First-principles data

V_O in low-density a-InGaZnO4 (4.75 g/cm³), 168-atom sample no. 8 | DD-PBE0 + transition-state theory with r²SCAN prefactors (remark: a learned potential made the glass; not checked against measurements; corrected for the glass's own relaxation; a lower path may be missing) | common logarithm of the defect's diffusion coefficient in cm² s⁻¹, charge state +2, 100 °C -22.1 | common logarithm of the defect's diffusion coefficient in cm² s⁻¹, charge state +2, 200 °C -18.0 | common logarithm of the defect's diffusion coefficient in cm² s⁻¹, charge state +2, 300 °C -15.4 | common logarithm of the defect's diffusion coefficient in cm² s⁻¹, charge state +2, 400 °C -13.5
α-quartz SiO2(10-10) with 7.6 vicinal silanols per nm², etch step (*O)2SiF2 + Cl2(g) → (*O)SiClF2 + *OCl (Cl2 breaking the Si-O back bond; once the site has reacted with 1 HF), 1.31 nm² cell | HSE06-D3(BJ)//r²SCAN+rVV10 with a ωB97M-V cluster correction (remark: not checked against measurements) | initial-state adsorption energy E_ad (negative for binding) -0.32 eV | reaction energy from separated reactants to product 2.14 eV
short-circuited thin-film capacitor of (001)-oriented P4mm PbTiO3 contacted by the RuO2 planes of two SrRuO3(001) electrodes, 17 cation planes thick, ending in PbO, cubic perovskite SrRuO3 strained to fit the film, abrupt single-domain model, with Ca in place of all the outermost cations at its top interface, at the bottom electrode | PBEsol with a finer k-mesh on r²SCAN+rVV10 geometries (remark: the same calculation in r2SCAN+rVV10 missed its lab check; sensitive to spin; a band edge is near the Fermi level in r2SCAN+rVV10, so carriers may spill into the film; includes any change in the interface's bonding) | change in electron barrier height on polarisation reversal (pointing away from the electrode minus towards it) 1.02 eV
Ga-site vacancy close to the Al2O3/In0.5Ga0.5As(001) interface (As-terminated substrate), 8.4 Å into the In0.5Ga0.5As from interface 2, the lower As-terminated (001) face of In0.5Ga0.5As against Al2O3, at a site bonded to 4 As | HSE (remark: one site in one model; one charge is only metastable; the defect moves or rebonds away from this site; this method missed its lab check; includes rebonding) | mass-weighted displacement ΔQ between charge states 0 and -1 25.4 amu^½ Å
gallium zinc oxide (amorphous, 5 Ga per 1 Zn), Ga atom (bonded to 4 O; 2.54 Å from the defect) at two interstitial H from a split H2 (charge 0; as one H on metal and a hydroxyl; the metals nearest to either H are Ga at 1.6 Å, Ga at 2.4 Å, Ga at 2.5 Å, Zn at 2.8 Å and Ga at 3.0 Å) | r²SCAN (remark: such values missed their lab check; a learned potential made the glass) | ⁷¹Ga QCC (C_Q) 19.3 MHz | asymmetry parameter η of the electric field gradient tensor 0.31
the gas-phase silylation RhCl3 + Si2Cl6 → Rh(SiCl3)Cl2 + SiCl4 | ωB97X-D3(BJ) (remark: a ground state's spin is unsure) | Rh-Si bond length in the first product (bond formed by the reaction) 2.22 Å | Mayer bond order of the new Rh-Si bond in the first product 1.08 | Hirshfeld stockholder charge on the first product's rhodium atom 0.35 e
the reaction CCHCHCHCC* → CCHCHCHC* + C* on Rh(100) | harmonic transition-state theory on rev-vdW-DF2 (remark: this method missed its lab check on barriers) | lg(k_fwd/s⁻¹) at 200 °C 1.9 | lg(k_fwd/s⁻¹) at 300 °C 3.9 | lg(k_fwd/s⁻¹) at 400 °C 5.3 | log10 of the reverse rate constant in s⁻¹ at 300 °C, per site at unit coverages -1.8
zirconium carbide (ZrC) in Fm-3m, #225, Fe interstitial migration | optB86b-vdW on r²SCAN geometries | m_Fe at the TS 0.65 μB
β-gallium oxide in C2/m, #12, Au substitutional on Ga (AuGa), charge +1, spin 1/2, on the Ga site with 6 O at a mean 2.00 Å, about C1 symmetry, nucleus: Ga with 6 O at 1.91 to 2.19 Å, 3.17 Å from the atom with the most spin | DD-PBE0 on HSE06 geometries | ⁶⁹Ga nuclear quadrupole coupling eQV_zz/h 17.0 MHz | Voronoi spin population of the atom -0.002 electrons
dimerized Ge(100)-(2×1) slab with one Ge–SH and one Ge–H bond per dimer (all Ge–SH on the same side of the row), band of the S-H stretch of weakly hydrogen-bonded SH bonded to Ge (one mode per cell) at the reacting site after the step S-H* + MoO2Cl2 → S-MoO2Cl* + HCl, 1.3 nm² cell | r²SCAN+rVV10 (remark: not checked against measurements; the product may have lower forms) | out-of-plane IR intensity per cell 0.1 km/mol
AlN in P63mc, ordered alloy with Y on 1 of 4 Al sites, wurtzite structure, neutral Al3YN4 cell of symmetry P3m1, Y fills whole (0001) planes, in shear on (10-10) along [-12-10], other stresses relaxed | GGA-PBEsol (remark: the cell distorts with no load, and only one orientation of that was followed; a plane has slipped, so the cell is no longer wurtzite) | shear stress based on instantaneous area at a shear strain γ of 21% 12.9 GPa | shear stress based on instantaneous area at a shear strain γ of 22.8% 12.7 GPa | shear stress based on instantaneous area at a shear strain γ of 24.5% 12.3 GPa
single quintuple layer of AlInTe3 in the α-In2Se3 type with Te-Al-Te-In-Te atomic sheets from the bottom, the polar form is the one with its fourfold metal below, in the reversed form with its fourfold metal above, on the polar form's lattice | GGA-PBEsol (remark: not checked against measurements; the gap closes away from the polar form, so it's sensitive to the k-mesh) | E − E_polar -72.70 meV per 5-atom cell
monoclinic hafnium oxide in P21/c, #14, Sn substitutional on Hf paired with a Sn substitutional on Hf (SnHf–SnHf), charge -1, spin 1/2, about C1 symmetry, nucleus: Sn with 6 O at 2.06 to 2.43 Å, part of the defect and with the most spin | PBEsol on HSE06 geometries (remark: this charge is never the stable one) | Voronoi spin population of the atom 0.344 electrons
4H-polytype SiC(0001) with a single H on each top Si atom, after it has adsorbed 6.1 HF per nm², 0.98 nm² cell | r²SCAN+rVV10 (remark: a rebuilt layer, which a real surface needn't reach; on the hexagonally stacked one of this polytype's two terraces) | average Bader charge, before surface modification, on surface Si atoms that receive 1 added F 2.87 e | average Bader charge on surface Si atoms with 1 added F, after surface modification 3.06 e | ⟨d(Si–C)⟩ of the intact back bonds before modification for surface Si bonded to 1 of the added F atoms 1.879 Å | average length of the unbroken Si–C back bonds after surface modification, for surface Si atoms with 1 added F attached 1.854 Å
GaAlSb2 in P-4m2, #115, Fe in an interstitial position (Fe(i)), an ordered alloy | DD-RSH-CAM (remark: a lower state may be missing; spin-orbit coupling matters here, and is left out; less sure for a partly filled d or f shell; this method missed its lab check) | (2+/+) level relative to the valence band maximum 0.38 eV | (2+/+) level's depth below the conduction band minimum 0.78 eV
Ni dopant at the fcc-Cu Σ7(111) twist GB, one solute atom per 1.16 nm² | RPBE (remark: only its sign in r2SCAN was checked against measurements) | ΔW_sep per solute atom (Rice-Wang), solute at the most stable site of either fracture surface, negative for embrittlement 0.01 eV